The (11-2) surface of Mn2Ga2Ge (space group C2/m) was studied in r2SCAN, where its surface energy σ equals 1.06 J/m².

a (101)-oriented monoclinic Rb₂Bi₄Se₇ surface (space group P2₁/m, #11) was studied in r2SCAN (remark: perhaps lowered by a distortion), where its surface energy σ equals 0.22 J/m².

a (202̄1)-oriented Hf₂AlC MAX phase surface (space group P6₃/mmc, #194) was studied in r2SCAN, where its surface energy σ equals 2.09 J/m².

Within r2SCAN, a (022̄1)-oriented rhombohedral Ti₁₅MoS₃₂ surface (space group R3̄m, #166) is found to have a surface energy σ of 0.64 J/m².

Within PBEsol, a (103)-oriented orthorhombic Sc₃Bi₂S surface (space group Immm, #71) is found to have a surface energy σ of 0.50 J/m².

a (210)-oriented orthorhombic ordered MgTe₀.₂₅Se₀.₅S₀.₂₅ surface (space group Pmn2₁, #31) was studied in r2SCAN, where its surface energy σ equals 0.48 J/m².

The (11-1) surface of Pb8Sn7IrTe16 (space group Cm) was studied in r2SCAN+rVV10, where its surface energy σ equals 0.42 J/m².

The (001) surface of LaAu4In2 (space group I4/mmm) was studied in r2SCAN, where its surface energy σ equals 0.79 J/m².